| Formula | Symmetry | Case | observed | Theory | Remark | Result |
|---|---|---|---|---|---|---|
| cubic diamond (carbon) | - | -1.5% strain along the [110] axis, no transverse cell relaxation | unstrained C (diamond, Fd-3m): smallest direct gap 7.3 eV (298 K) | HSE06 | - | calculated smallest direct gap 6.722 eV |
| Hf2NbN2 | R3m | - | - | r²SCAN | - | energy of formation -1.25 eV per atom |
| Zr2P2O | C2/m | - | - | PET-MAD-S 1.6 (machine-learned potential) | - | lowest optical phonon at the zone centre (negative if imaginary) 93.05 cm⁻¹ |
| triclinic Ge1 Ir2 Sn1 Te8 | P-1 | - | - | HSE06 | - | energy of formation -0.25 eV per atom |
| rhombohedral As1 Ba1 I1 Sr1 | R3m | +1.6% biaxial strain in (11-20), no Poisson relaxation | - | HSE06 | - | calculated smallest direct gap 2.154 eV; energy relative to the unstrained cell 3.655 meV/atom; mean in-plane stress, positive in tension 0.899 GPa |
| CaPbS2 | R-3m | - | - | PBEsol | - | mean electronic relative permittivity 7.719; long-wavelength refractive index (mean over directions) 2.778; birefringence (extraordinary less ordinary index) -0.065 |
| Ni2In-type barium fluoride | - | - | BaF2 (Fm-3m): formation enthalpy -1207.1 kJ/mol (298 K) | PET-MAD-S 1.6 (machine-learned potential) | - | energy of formation -4.14 eV per atom |
| SrZnCdF6 | P312 | - | - | PBEsol | doubtful: two programs disagree under PBEsol | birefringence (extraordinary less ordinary index) -0.045 |